crystal; symmetry; system; theory; remark; result
VRu4Ga3; I4/mmm; -; r2SCAN; -; "r2SCAN resistivity of a square wire of width 8 nm at 300 K, including any spin-orbit correction 30.0 μΩ-cm; Drude relaxation time at 300 K (r2SCAN, with any spin-orbit correction) 11.9 fs; r2SCAN Ziman electron-phonon resistivity at 77 K, SOC-corrected where applicable 2.69 μΩ-cm; plasma frequency (r2SCAN, with any SOC correction) 4.55 eV; temperature coefficient of the phonon-limited resistivity at 300 K (r2SCAN, with any spin-orbit correction) 0.369 % per K; electrical resistivity anisotropy ratio (max/min) 1.45"
Ca2Au7Al3; P2/m; (100) surface; r2SCAN; -; E_surf 0.82 J m⁻²
ZrNiIr; P63/mmc, no. 194; -; r2SCAN; -; volume per atom 15.0 Å3/atom
Lu4S3; R-3m, no. 166; -; r2SCAN; -; intrinsic resistivity at 300 K 65.8 μΩ-cm
KBa4Bi3O; I4/mcm, no. 140; -; r2SCANh; -; formation energy -1.51 eV per atom
GeSi7; I-43m, no. 217; -; r2SCAN; -; formation energy 0.00 eV per atom
corundum-type Mg4Nb2O9; -; -; HSE06; -; "lattice thermal conductivity along the a axis at 300 K from the Boltzmann transport equation with HSE06 6.92 W/m-K; κ_L along b at 300 K (BTE, HSE06) 6.92 W/m-K; c-axis κ_l at T = 300 K obtained by solving the BTE at the HSE06 level 7.47 W/m-K; MFP below which phonons contribute 50% of κ_lat at 300 K (HSE06, BTE) 41.1 nm; mean phonon thermal conductivity κ_ph at 300 K for isotopically pure material (Boltzmann transport, HSE06) 7.16 W/m-K; proportion of heat-carrying phonon scattering due to 4-phonon interactions at 300 K (Peierls-Boltzmann equation, HSE06 hybrid functional) 5.8 %"
Ni3In2S2 shandite; -; -; r2SCAN+rVV10; -; formation energy -0.50 eV per atom
CaHg2Cd; Fm-3m; -; Meep, on r2SCAN+rVV10; -; "extinction ratio of the wire-grid polariser at a wavelength of 248 nm 14.1 dB; TM transmittance of the wire-grid polarizer at 248 nm 43 %"
Mo3Ir; Pm-3n, no. 223; (111) face; r2SCAN; -; E_surf 3.05 J m⁻²
SrMo5O8; P21/c; -; r2SCAN; -; "D_calc 7.08 g/cc; ΔE vs. competing phases -74 meV atom⁻¹; crystal binding energy relative to isolated atoms 5.93 eV per atom"
PrZnSbO; P4/nmm, no. 129; -; r2SCAN+rVV10; -; "D_calc 6.86 g/cc; ΔE vs. competing phases -60 meV atom⁻¹"
rocksalt BaPo; -; -; r2SCAN+rVV10; -; "highest AO figure of merit for longitudinal acoustic waves 34.05 10⁻¹⁵ s³/kg; highest value of the Brillouin figure n⁷p²/(ρv) 647.3 10⁻⁹ m² s/kg; maximum stress-optic coefficient 22.3 per TPa"
Heusler Rh2MnGe; -; -; r2SCAN; -; calculated bandgap energy 0.00 eV
CuPN2; I-42d, no. 122; (101) face; r2SCAN; may be polar; E_surf 1.77 J m⁻²
hcp Mg; P63/mmc, no. 194; -; r2SCAN; -; "r2SCAN λ⟨ω²⟩ with spin-orbit correction where applied 133 meV²; logarithmically averaged phonon energy ħω_log 20.9 meV"